{"compound": "Ga2Rh3Mn", "space_group": "P-3m1", "system": "point defect V_Ga (q = 0), 36-site supercell", "method": "hybrid DFT (HSE06)", "density of states within about 0.4 eV of the Fermi level [states/eV per atom]": 0.270, "spin polarisation near the Fermi level [%]": 6.86, "net spin moment of the cell [μB]": 29.29, "largest spin moment on one atom [μB]": 4.217}
{"compound": "NbTiC", "space_group": "R3m", "system": "point defect V_Ti (q = 0) (site 1 of 2), 24-site supercell", "method": "hybrid DFT (HSE06)", "density of states within about 0.4 eV of the Fermi level [states/eV per atom]": 0.406}
{"compound": "RhNb", "space_group": "Pmma", "system": "point defect Ag_Rh (site 1 of 2), 1 of 12 replaced", "method": "DFT (r2SCAN)", "density of states within about 0.4 eV of the Fermi level [states/eV per atom]": 0.837}
{"compound": "Al3Ba2", "space_group": "P-1", "method": "DFT (r2SCAN)", "density of states within about 0.4 eV of the Fermi level [states/eV per atom]": 0.551}
{"compound": "Ag6Pt5", "space_group": "Cm", "system": "point defect Al_Pt (next to 8 Ag and 4 Pt), 1 of 15 replaced", "method": "SG4", "density of states within about 0.4 eV of the Fermi level [states/eV per atom]": 0.522}
{"compound": "Au5Ba2As3", "space_group": "P-4m2", "system": "point defect Kr_i (q = 0), 30-site supercell", "method": "r²SCAN+SOC", "density of states within about 0.4 eV of the Fermi level [states/eV per atom]": 0.280}
{"compound": "Rh3Nb", "space_group": "Pm-3m", "method": "r²SCAN+SOC", "density of states within about 0.4 eV of the Fermi level [states/eV per atom]": 0.582}
{"compound": "Li2Ni13Au5", "space_group": "I-4", "system": "far pair", "method": "DFT (PBEsol)", "density of states within about 0.4 eV of the Fermi level [states/eV per atom]": 1.318, "spin polarisation near the Fermi level [%]": -49.29, "net spin moment of the cell [μB]": 6.095, "largest spin moment on one atom [μB]": 0.498, "interaction energy of the pair (negative for attraction) [eV]": 0.112}